Computed values

Task: estimate the r2SCAN+rVV10 result for KGa2AsSe2 in P-4m2.
Answer: magnetic moment 0.0 μB/atom

Q: What does r²SCAN give for tetragonal LiMnAs in P4/nmm?
A: The magnetic moment is 0.0 μB/atom.

Q: What does r2SCAN+rVV10 give for orthorhombic KCuS in Pnma?
A: The magnetic moment is 0.0 μB/atom.

Q: What does r²SCAN give for half-Heusler TiIrSb?
A: The magnetic moment is 0.0 μB/atom.

Task: estimate the r2SCAN+rVV10 result for trigonal YAgSe2 in P-3m1.
Answer: magnetic moment 0.0 μB/atom

Q: What does r²SCAN give for orthorhombic ZnGa4As4Te in Imm2?
A: The magnetic moment is 0.0 μB/atom.

Task: estimate the r2SCAN+rVV10 result for monoclinic Na3Cu4S4 in P2/m.
Answer: magnetic moment 0.0 μB/atom

Task: estimate the r²SCAN result for orthorhombic strontium zirconate in Pnma.
Answer: magnetic moment 0.0 μB/atom

Q: What does r2SCAN+rVV10 give for monoclinic LiCaBiSe3 in Cm?
A: The magnetic moment is 0.0 μB/atom.

Q: What does r2SCAN+rVV10 give for orthorhombic NaInTe2 in Pna2_1?
A: The magnetic moment is 0.0 μB/atom.

Q: What does r²SCAN give for orthorhombic Ba3ZrO5 in Amm2?
A: The magnetic moment is 0.0 μB/atom.

Task: estimate the r2SCAN+rVV10 result for rhombohedral Zr2PTe2 in R-3m.
Answer: magnetic moment 0.0 μB/atom

Q: What does r²SCAN give for rhombohedral Ba2HgBr6 in R-3?
A: The magnetic moment is 0.0 μB/atom.

Q: What does r²SCAN give for Pa3Tc3Ga8 in Immm (remark: the magnetic order is undecided)?
A: The magnetic moment is 0.1 μB/atom.

Q: What does r²SCAN give for Rh2TiGa in Fm-3m?
A: The magnetic moment is 0.0 μB/atom.

Task: estimate the r²SCAN result for tetragonal MgPd4InAl in P4/mmm.
Answer: magnetic moment 0.0 μB/atom